{"compound": "ZrPtS2Se2", "system": "sheet, +0.75% biaxial strain in its plane", "method": "PET-OMat-S (machine-learned potential)", "energy relative to the unstrained structure [meV atom⁻¹]": 0.957, "average in-plane stress σ2D (+ tensile, − compressive) [N/m]": 0.537}
{"compound": "Ba2SrTi3O9", "space_group": "Cmmm", "system": "-0.8% uniaxial strain along [100]", "method": "rigid-ion Morse (force field)", "energy relative to the unstrained structure [meV atom⁻¹]": 0.616, "uniaxial normal stress (compression negative) [GPa]": -1.980}
{"compound": "ordered W0.125Mo0.875N", "space_group": "P-6m2", "system": "uniaxial [1-100] strain of -3%, laterally clamped", "method": "MACE-MPA-0 (machine-learned potential)", "energy relative to the unstrained structure [meV atom⁻¹]": 20.71, "uniaxial normal stress (compression negative) [GPa]": -23.12}
{"compound": "potassium lutetium sulfide", "space_group": "R-3m", "system": "-1.5% (10-10) biaxial strain", "method": "PET-OMat-S+D3(BJ) (machine-learned potential)", "energy relative to the unstrained structure [meV atom⁻¹]": 3.629, "mean biaxial stress (tension positive) [GPa]": -1.643}
{"compound": "Ga3P2N", "space_group": "Cc", "system": "uniaxially strained by -2.4% along [010]", "method": "DFT (PBE)", "energy relative to the unstrained structure [meV atom⁻¹]": 5.182, "uniaxial normal stress (compression negative) [GPa]": -3.982}
{"compound": "ordered Ge0.75Si0.25", "space_group": "P-6m2", "system": "uniaxially strained by -2% along [0001]", "method": "Tersoff (force field)", "energy relative to the unstrained structure [meV atom⁻¹]": 4.410, "uniaxial normal stress (compression negative) [GPa]": -3.243}
{"compound": "ordered InTe0.5Se0.5", "space_group": "P-6m2", "system": "+3% (0001) biaxial strain", "method": "DFT-LDA", "energy relative to the unstrained structure [meV atom⁻¹]": 11.88, "mean biaxial stress (tension positive) [GPa]": 1.938}
{"compound": "zinc-blende GaBi", "space_group": "F-43m", "system": "-0.8% uniaxial strain along [001]", "method": "PBEsol+D3(BJ)", "energy relative to the unstrained structure [meV atom⁻¹]": 0.240, "uniaxial normal stress (compression negative) [GPa]": -0.302}
{"compound": "10H-carborundum", "space_group": "P3m1", "system": "uniaxially strained by +1% along [0001]", "method": "SevenNet-0 (machine-learned potential)", "energy relative to the unstrained structure [meV atom⁻¹]": 1.263, "uniaxial normal stress (compression negative) [GPa]": 3.844}
{"compound": "RhCoAl2", "space_group": "P4/mmm", "system": "uniaxially strained by +0.75% along [100]", "method": "MACE-MPA-0 (machine-learned potential)", "energy relative to the unstrained structure [meV atom⁻¹]": 0.630, "uniaxial normal stress (compression negative) [GPa]": 2.123}
{"compound": "NaAgO2", "space_group": "C2/m", "system": "+1.5% shear strain between [010] and [100]", "method": "vdW-DF-C09", "energy relative to the unstrained structure [meV atom⁻¹]": 0.214, "σ_shear [GPa]": 0.356}
{"compound": "titanium(IV) bromide", "space_group": "C2/c", "system": "+2.4% (001) biaxial strain", "method": "r²SCAN+D3(BJ)", "energy relative to the unstrained structure [meV atom⁻¹]": 1.680, "mean biaxial stress (tension positive) [GPa]": 0.474}